r²SCAN predicts that a (100)-oriented orthorhombic CuRbO₂ surface in Cmcm, #63 has a surface energy of 0.27 J/m2. r²SCAN predicts that a (101)-oriented monoclinic IrScO₄ surface in P2/c, #13 has a work function of 6.35 eV. r²SCAN predicts that rhombohedral VY₆O₁₂ in R3̄, #148 has a tensile strain at the peak stress of 8 % and an ideal tensile strength along c of 12.2 GPa. When MgCsCl3 (P63/mmc) is measured, the density is 3.09 g/cm³ (hexagonal, CsNiCl3 type, single crystal, X-ray density). r²SCAN+U gives hexagonal MgCsCl₃ in P6₃/mmc, #194 a density of 3.07 g/cm³ and an energy above competing phases of -31 meV/atom.